crystal	symmetry	case	theory	remark	result
trigonal platinum palladium telluride PtPd<sub>3</sub>Te<sub>8</sub>	P-3m1	indium substituting for palladium (site 2 of 2), sublattice concentration 1/9	MACE-MPA-0 (machine-learned potential)	-	ΔE<sub>sub</sub> 0.58 eV
orthorhombic intermetallic AuCu<sub>4</sub>Sn<sub>3</sub>	Pmm2	-	GAM	-	near-Fermi-level density of states (DOS, window half-width ≈ 0.4 eV) 0.403 states/eV per atom
hexagonal intermetallic AgZn<sub>2</sub>	P6<sub>3</sub>/mmc	-	r²SCAN+SOC	doubtful	near-Fermi-level density of states (DOS, window half-width ≈ 0.4 eV) 0.197 states/eV per atom
orthorhombic Ag<sub>2</sub>MgTeSe<sub>4</sub>	Imma	-	HSE06 hybrid DFT	doubtful: it includes the strain energy of another functional's geometry	formation energy -0.34 eV/atom
tetragonal intermetallic Ti<sub>4</sub>CoSn	P4/mcc	(1 0 1) surface, t<sub>film</sub> = 6.0 Å	r2SCAN meta-GGA	-	average nearest-neighbor distance 2.469 angstrom; distance between the top and bottom atomic planes of the slab 5.033 angstrom; shortest interatomic distance 2.262 angstrom
cubic intermetallic MgYAuCu	F-43m	(1 1 0) surface, t<sub>film</sub> = 4.7 Å	r2SCAN meta-GGA	-	average nearest-neighbor distance 2.748 angstrom; distance between the top and bottom atomic planes of the slab 2.662 angstrom; shortest interatomic distance 2.732 angstrom
GeSiC3	Cm	Sn substituting for C (site 6 of 6), 1 in 18	r2SCAN meta-GGA	-	unit-cell parameter a 10.61 angstrom; lattice parameter b 2.960 angstrom; length of lattice vector c 7.788 angstrom; mean dopant–neighbour distance over the 3 closest atoms 2.127 angstrom; atomic volume change ΔΩ/Ω<sub>0</sub> 8.304 %
Mn2Pd3Au6	C2/m	-	WC	-	near-Fermi-level density of states (DOS, window half-width ≈ 0.4 eV) 0.380 states/eV per atom; spin polarisation in the vicinity of the Fermi level -23.33 %; largest atomic spin magnetic moment 4.137 μ_B